First-principles data

A Zn atom (bonded to 4 O; 2.49 Å from the defect) at interstitial H (charge +1; as a hydroxyl; nearest metals Zn at 2.5 Å, Zn at 2.5 Å, Zn at 2.5 Å, In at 2.7 Å and In at 2.8 Å) in amorphous indium zinc oxide with an atomic In:Zn ratio of 1:1 was studied in r²SCAN (remark: not checked against measurements; a learned potential made the glass; includes a lasting rearrangement of the glass; without the cell's charged background, about 0.2 eV higher per unit of positive charge; with the core hole its sign may differ), where its initial-state Zn 1s core-level binding energy shift relative to the Zn average in the defect-free film equals 0.03 eV and its Zn 1s binding energy shift in the initial-state approximation, relative to the same atom without the defect equals 0.14 eV.
Within LAK on r2SCAN geometries, an O atom (bonded to 1 In and 3 Zn; 2.84 Å from the defect) at an O vacancy with one H 2.2 Å away (charge -1; as H on metal; the missing O was bonded to 1 In, 1 Ga and 2 Zn; the metals nearest to the vacant site are Zn at 1.4 Å, Ga at 1.5 Å, Zn at 2.0 Å, In at 2.4 Å and Zn at 3.4 Å) in amorphous In-Ga-Zn oxide (In:Ga:Zn = 4:2:3) (remark: such values missed their lab check; a learned potential made the glass; it may ionize in a larger cell; metals trap two of the electrons, and in HSE06 such forms are almost never as stable as charge +1) is found to have a ¹⁷O quadrupolar coupling constant C_Q of 2.40 MHz.